Within r²SCAN, a Sr-on-Zr substitution (Sr_Zr) in 1T-ZrTe2 (1-in-9 replacement) (remark: doubtful) is found to have a density of states within about 0.4 eV of the Fermi level of 0.273 states/eV per atom.
Within PBEsol, SrNiRuGe2 [F222] (remark: doubtful: it relaxed to a cell whose proportions differ from the given one's by over 8%) is found to have a density of states within about 0.4 eV of the Fermi level of 0.452 states/eV per atom and an energy of mixing from SrRu2Ge2 and SrNi2Ge2 in the I4/mmm structure of -1.798 meV/atom.